{"formula": "Pb2PrSbO6", "sg": "#148", "xc": "HSE06", "formation enthalpy [eV/atom]": -1.78}
{"formula": "Ca2Pt3O8", "sg": "#166", "xc": "r²SCAN+rVV10", "formation enthalpy [eV/atom]": -1.57}
{"formula": "Zn2SiO4", "sg": "#122", "xc": "r²SCANh", "formation enthalpy [eV/atom]": -2.28, "observed": "Zn2SiO4 (R-3): formation enthalpy = -1636.7 kJ/mol (298 K)"}
{"formula": "CsCl-type TlI", "sg": "Pm-3m", "xc": "r²SCAN+rVV10", "formation enthalpy [eV/atom]": -0.71, "observed": "TlI (Cmcm): formation enthalpy = -29.7 kcal/mol (298 K)"}